DFT results

strontium titanate [Imma], Ti on the Sr site (Ti(Sr)) by DD-RSH-CAM (remark: further charges may be stable; By its imaginary polar vibration the perfect crystal would distort at 0 K, and these numbers are for the undistorted form) -> transition level below conduction band (+2/+1) 1.56 eV
fergusonite yttrium niobate [C2/c], Fe-on-Nb substitution (Fe(Nb)) by r2SCAN with HSE06 band edges -> transition level below conduction band (-2/-3) 0.45 eV
AsOSbSr4 [I4mm], As on the O site (As(O)) by r2SCAN+rVV10 with HSE06 band edges -> transition level below conduction band (0/-1) 0.25 eV
orthorhombic O5TiY2 [Pnma], Nb-on-Ti substitution (Nb(Ti)) by r2SCAN with HSE06 band edges -> transition level below conduction band (+1/0) 0.83 eV, transition level below conduction band (0/-1) 0.24 eV
O4WZn2 [C2/c], Re-on-W substitution (Re(W)) by r2SCAN with HSE06 band edges -> transition level below conduction band (-2/-3) 0.21 eV
lithium orthoniobate [P2/c], Mn-on-Li substitution (Mn(Li)), site 2f at 0.5 0.87 0.25 by r2SCAN with HSE06 band edges (remark: further charges may be stable) -> transition level below conduction band (+1/0) 0.20 eV
F4MoO2Rb2 [Ama2], O vacancy (V(O)) by r2SCAN with HSE06 band edges (remark: further charges may be stable) -> transition level below conduction band (+1/0) 0.83 eV
cubic hafnium pyrovanadate [Pa-3], Cl-on-O substitution (Cl(O)), site 24d at 0.06 0.7 0.41 by r2SCAN with HSE06 band edges (remark: further charges may be stable) -> transition level below conduction band (+1/0) 0.83 eV
bismuth tetratitanate [C2/c], H in an interstitial position (H(i)) by DD-RSH-CAM -> transition level below conduction band (+1/0) 0.43 eV, transition level below conduction band (0/-1) 0.31 eV
scandium vanadate [Cmcm], interstitial Sc (Sc(i)) by r2SCAN with HSE06 band edges (remark: further charges may be stable) -> transition level below conduction band (+1/0) 0.57 eV
calcium thiogallate [Fddd], Gd-on-Ca substitution (Gd(Ca)), site 8a at 0.12 0.12 0.12 by r2SCAN with HSE06 band edges (remark: 4f levels left out) -> transition level below conduction band (+1/0) 0.76 eV, transition level below conduction band (0/-1) 0.35 eV
Ca2O8Ti3 [C2/m], Ti on the Ca site (Ti(Ca)) by DD-RSH-CAM (remark: further charges may be stable) -> transition level below conduction band (+2/+1) 1.08 eV